Simulation summary

Within r2SCAN+U+rVV10, RbMnO2 [C2/m] is found to have a magnetic moment per atom of 0.00 μ_B/atom.
ordered KLi2Sb0.5As0.5 [Pmm2] was studied in r²SCAN, where its magnetic moment per atom equals 0.00 μ_B/atom.
AgSn3Te4 [Pm-3m] was studied in r2SCAN+rVV10, where its cell volume per atom equals 29.5 Å^3/atom.
Within r²SCAN, Co3Fe3O8 [C2/m] is found to have a computed VBM–CBM gap of 0.57 eV.